Simulation summary

Formula & Symmetry & experimental value & Theory & Result \\
\hline
anti-K2NiF4-type K$_{4}$OBr$_{2}$ & - & - & r²SCAN+rVV10 & theoretical density 2.60 g/cm^3; energy relative to competing phases 2 meV per atom; atomisation energy per atom 3.01 eV/atom \\
BiCoO(AsO$_{4}$) & P$\bar{1}$, No. 2 & - & r²SCAN+U & theoretical density 6.56 g/cm^3; energy relative to competing phases -27 meV per atom \\
sodium orthosilicate & Cmcm, No. 63 & Na4SiO4 (P-1): density = 2.5 g/cm³ & r2SCAN & theoretical density 2.68 g/cm^3; energy relative to competing phases 76 meV per atom; atomisation energy per atom 4.46 eV/atom \\
EuPt$_{2}$Al$_{2}$ & I4/mmm, No. 139 & - & r2SCAN & theoretical density 10.29 g/cm^3; energy relative to competing phases -55 meV per atom; atomisation energy per atom 5.28 eV/atom; density of states at the Fermi energy 0.58 per eV per atom \\